Calculated properties

Compound; Symmetry; System; Theory; Remark; Calculated electronic band gap [eV]; experimental value
Pd2La2Mg3; C2/m; (100) surface, 9.6 Å thick layer; PBEsol; -; 0.00; -
Ti6SiC2F6; P-31m; -; HSE06+D3(BJ); -; 0.30; -
Gd2S3-type Y2O3; Pnma; (001) surface, 19.2 Å film; GW (G0W0@PBE); -; 3.71; bulk Y2O3 (Ia-3): band gap = 5.6 eV (approximate value)
GaAl5P5As; P1; -; HSE06; -; 2.16; -
HfGa2; Cmmm; (100) surface, 3.9 Å film; PBEsol; -; 0.00; -
iron carbodiimide; P63/mmc; -; PBEsol+DMFT; not the ground state; 1.61; -
Cd3PbS4; Cm; (010) surface, 4.2 Å thick layer; HISS+SOC; -; 3.38; -
RhMnTe; F-43m; -; PBEsol+DMFT; -; 0.00; -